We ran ωB97M-V//r2SCAN+rVV10 on ZrCp(NMe2)3 adsorbed on Si(100)-(2×1), with one H on each dimer atom (coverage 0.85 per nm², intact) (remark: not checked against measurements) and found that its ΔE_ads (negative means binding) is -0.82 eV.

When AlBr adsorbed on W(110) is calculated with r2SCAN+rVV10//rev-vdW-DF2 (remark: the same calculation in rev-vdW-DF2 missed its lab check), the binding energy to the surface (negative if bound) is -3.41 eV and the formation energy w.r.t. Al(s) + HBr(g) + H2(g) is -2.67 eV.

We ran RPBE//rev-vdW-DF2 on C6H6(ads) on Ni(111) (remark: the same calculation in rev-vdW-DF2 missed its lab check) and found that its binding energy to the surface (negative if bound) is -0.01 eV and its E_form using CH4 gas and H2 gas as references is 6.99 eV.

When TiCl4 on the fluorinated (0001) surface of wurtzite ZnO, bridging F density 5.6 nm⁻² (not dissociated, surface concentration 0.92E14 cm-2) is calculated with r2SCAN+rVV10 (remark: not checked against measurements; partly dissociated, with a bond stretched by over 18%; the slab has an unscreened polarization field; a bond of the surface opens), the ΔE_ads (negative means binding) is -2.44 eV.

When SiMe3(NMe2) adsorbed on β-Si3N4(0001) with 6.0 F and 6.0 NH per nm² (coverage 0.67 per nm², intact) is calculated with RPBE-D3//r2SCAN+rVV10 (remark: not checked against measurements), the ΔE_ads (negative means binding) is -0.49 eV.

When SiH(NMe2)3 adsorbed on Si0.5Ge0.5(100)-(2×1), with one H on each dimer atom (not dissociated, surface concentration 0.82E14 cm-2) is calculated with HSE06-D3//r2SCAN+rVV10 (remark: not checked against measurements; one random arrangement of the alloy), the ΔE_ads (negative means binding) is -0.73 eV.

We ran r2SCAN+rVV10 on adsorption structure of SiH3(NiPr2) on dehydrated a-SiO2 bearing 1.4 free OH nm⁻² and strained, surface-exposed silicon atoms (not dissociated, surface concentration 0.69E14 cm-2) (remark: this method missed its lab check; one small patch, and a learned potential made the glass; the surface is metastable, as it has a lower form; at best metastable, as a reacted form is lower in r2SCAN+rVV10) and found that its ΔE_ads (negative means binding) is -1.50 eV.

When AlEt3 adsorbed on a free monolayer of MoS2, with one top S in 16 missing (not dissociated, surface concentration 0.72E14 cm-2) is calculated with RPBE-D3//r2SCAN+rVV10 (remark: not checked against measurements; counts from the monomer, though the vapour can be largely dimers), the ΔE_ads (negative means binding) is -0.92 eV.

When Zr(NEtMe)4 adsorbed on Ru(0001), with a quarter layer of O in hcp hollows (2×2) (not dissociated, surface concentration 0.57E14 cm-2) is calculated with vdW-DF2 (remark: not checked against measurements), the ΔE_ads (negative means binding) is -1.54 eV.

We ran HSE06-D3//r2SCAN+rVV10 on MgCp2 adsorbed on hydroxylated monoclinic HfO2(-111), with 2.3 terminal OH and 2.3 bridging OH per nm² (not dissociated, surface concentration 0.76E14 cm-2) (remark: not checked against measurements; partly dissociated, with a bond stretched by over 18%) and found that its ΔE_ads (negative means binding) is -1.94 eV.

We ran rev-vdW-DF2//r2SCAN+rVV10 on O3 on the clean bixbyite Y2O3(111) surface (not dissociated, surface concentration 0.52E14 cm-2) (remark: its spin isn't that in which it was relaxed; the gap nearly closes, so it's sensitive to the cell and method) and found that its ΔE_ads (negative means binding) is -1.59 eV.

We ran rev-vdW-DF2 on atomic I adsorbed on Si-terminated PtSi(011) (axes b < a < c) precovered with 6.3 Cl per nm² (lateral cell area: 1.58 nm²) (remark: this method missed its lab check on clean surfaces; the surface itself rearranges) and found that its binding energy to the surface (negative if bound) is -1.63 eV and its coverage-induced change in adsorption energy from the clean surface (positive if weaker) is 1.10 eV.

When Ga(acac)3 adsorbed on hydroxylated α-Al2O3(0001), with 15.3 bridging OH per nm² (coverage 0.73 per nm², intact) is calculated with rev-vdW-DF2//r2SCAN+rVV10 (remark: not checked against measurements), the ΔE_ads (negative means binding) is -0.89 eV.

When SiCl2(ads) on Rh(211) is calculated with optB88-vdW//rev-vdW-DF2 (remark: the same calculation in rev-vdW-DF2 missed its lab check; some starts fell apart, so it may be short-lived), the binding energy to the surface (negative if bound) is -3.71 eV and the E_form (ref. HCl(g), SiH4(g), H2(g)) is -3.96 eV.

We ran rev-vdW-DF2 on surface-bound CH2CNH on silicon-terminated CoSi2(111) (remark: this method missed its lab check) and found that its binding energy to the surface (negative if bound) is -2.21 eV and its E_form (ref. CH4(g), NH3(g), H2(g)) is 2.09 eV.

We ran HSE06-D3//r2SCAN+rVV10 on HCl adsorbed on GaAs(100)-(2×2), ending in As-S pairs (not dissociated, surface concentration 0.78E14 cm-2) (remark: not checked against measurements) and found that its ΔE_ads (negative means binding) is -0.41 eV.